Simulation summary

According to vdW-DF, CuGaS2 in R-3m has a DOS near EF (about ±0.4 eV) of 0.356 states/eV per atom.
According to DFT (PBE), a neutral Mo-on-Zr antisite in ZrMoN2 in P-6m2 (32-atom cell) has a DOS near EF (about ±0.4 eV) of 0.442 states/eV per atom.
According to revPBE, Br at the Te position (next to 3 W) in TaTe4W in P-6m2 (25% Br-doped, under -3% (0001) epitaxial strain) (remark: doubtful) has a DOS near EF (about ±0.4 eV) of 0.874 states/eV per atom.
At the DFT (PBE) level, H at the C position in C3N6Na5 in Im-3m (1 in every 6 substituted) (remark: doubtful) shows a DOS near EF (about ±0.4 eV) of 0.588 states/eV per atom.
At the PBE+D3(BJ) level, HfNbSnS6 in P3m1 shows a DOS near EF (about ±0.4 eV) of 0.245 states/eV per atom.
At the DFT (PBE) level, Al3GeHf8 in P422 shows a DOS near EF (about ±0.4 eV) of 0.821 states/eV per atom.
At the DFT (PBEsol) level, BeMnTi2 in Fm-3m shows a DOS near EF (about ±0.4 eV) of 0.651 states/eV per atom.
According to DFT (PBEsol), neutral antisite C on the N sublattice (site 2 of 2) in CHf4N2 in Cmme (28 atoms/cell) has a DOS near EF (about ±0.4 eV) of 0.463 states/eV per atom.
At the rev-vdW-DF2 level, NZr in I4/mmm ((001) biaxial strain, ε∥ = -0.75%) shows a DOS near EF (about ±0.4 eV) of 0.321 states/eV per atom.
At the DFT (PBE) level, N at the O position (4-fold site) in O6RuSnSr2 in I4/m (8.33% N doping) (remark: not the ground state) shows a DOS near EF (about ±0.4 eV) of 0.417 states/eV per atom and a maximum local spin moment of 1.470 μ_B.
At the LAK level, Bi at the W position in NbSe4W in P-6m2 (1 in every 4 substituted) (remark: doubtful) shows a DOS near EF (about ±0.4 eV) of 0.522 states/eV per atom.
At the DFT (PBEsol) level, a neutral O monovacancy (next to 2 Ir and 1 W) in Ir2O8TiW in Immm (24 atoms/cell) shows a DOS near EF (about ±0.4 eV) of 0.334 states/eV per atom.
At the LAK level, Pt at the Ni position (next to 3 Si) in Ni7Si4 in P-6m2 (1 in every 21 substituted) shows a DOS near EF (about ±0.4 eV) of 0.478 states/eV per atom.
At the r2SCAN+D3(BJ) level, N at the O position in CdI2-type CoO2 (1 in every 18 substituted) shows a DOS near EF (about ±0.4 eV) of 0.616 states/eV per atom, a spin polarisation near the Fermi level of -75.79 %, a total magnetic moment per cell of 8 μ_B and a maximum local spin moment of 0.745 μ_B.
According to DFT (PBEsol), A15 Mo3Os in Pm-3n has a DOS near EF (about ±0.4 eV) of 0.959 states/eV per atom.
According to DFT-LDA, a neutral Ga monovacancy in Ga4Ti2Y in I4/mmm (28 atoms/cell) has a DOS near EF (about ±0.4 eV) of 0.831 states/eV per atom.
According to optB88-vdW, Ga at the Tl position in PbTl in R-3m (12.5% Ga doping) has a DOS near EF (about ±0.4 eV) of 0.517 states/eV per atom.
At the DFT (PBEsol) level, As at the S position (site 2 of 3) in Cd6S5Se in P-3m1 (1 in every 15 substituted) (remark: doubtful) shows a DOS near EF (about ±0.4 eV) of 0.196 states/eV per atom.
At the DFT (PBEsol) level, Ba at the Th position in B4ThW in Cmmm (1 in every 4 substituted) shows a DOS near EF (about ±0.4 eV) of 0.237 states/eV per atom.
According to LAK, Si3Sn in I-42d has a DOS near EF (about ±0.4 eV) of 0.388 states/eV per atom.
At the DFT (PBE) level, Lu substituting for Hf in 1T-HfTe2 in P-3m1 (25% Lu) shows a DOS near EF (about ±0.4 eV) of 0.249 states/eV per atom.
At the DFT (PBE) level, neutral N in an interstitial position in Ge3Ti5 in P6_3/mcm (32 atoms/cell) shows a DOS near EF (about ±0.4 eV) of 0.688 states/eV per atom.
At the DFT (PBEsol) level, Co at the Ir position in Al2IrRhRu2Ti2 in I4mm (1 in every 4 substituted) (remark: doubtful) shows a DOS near EF (about ±0.4 eV) of 0.293 states/eV per atom.
At the DFT (PBE) level, Cl at the N position in NTi in P6_3/mmc (1 in every 18 substituted) shows a DOS near EF (about ±0.4 eV) of 0.413 states/eV per atom.
According to DFT (PBE), AlInTe2 in R-3m has a DOS near EF (about ±0.4 eV) of 0.245 states/eV per atom.
At the r2SCAN meta-GGA level, a neutral Si vacancy (next to 4 Si and 4 Ti) in ZrTi3Si8 in Amm2 (36-atom cell) shows a DOS near EF (about ±0.4 eV) of 0.279 states/eV per atom.
At the r2SCAN meta-GGA level, Fe at the Ti position (site 1 of 4) in C3Hf2N3Ti4 in Cm (25% Fe doping) shows a DOS near EF (about ±0.4 eV) of 0.290 states/eV per atom.
At the optB88-vdW level, Pd at the Pt position (site 1 of 2) in GeNi2Pt2Si3 in Pm (12.5% Pd doping) shows a DOS near EF (about ±0.4 eV) of 0.262 states/eV per atom.
At the r2SCAN meta-GGA level, Sb at the Pb position in Ge11Pb in P3m1 (1 in every 4 substituted) shows a DOS near EF (about ±0.4 eV) of 0.119 states/eV per atom.
At the DFT (PBEsol) level, Nb at the Ti position in CNTiZr in P4/mmm (1 in every 8 substituted) shows a DOS near EF (about ±0.4 eV) of 0.329 states/eV per atom.
According to DFT-LDA, a neutral Ca monovacancy in CaCuP in P6_3/mmc (24 atoms/cell) has a DOS near EF (about ±0.4 eV) of 0.217 states/eV per atom.
According to r2SCAN meta-GGA, Ag at the Ni position in Co3NiSi8 in Pm-3m (1 in every 4 substituted) has a DOS near EF (about ±0.4 eV) of 0.261 states/eV per atom.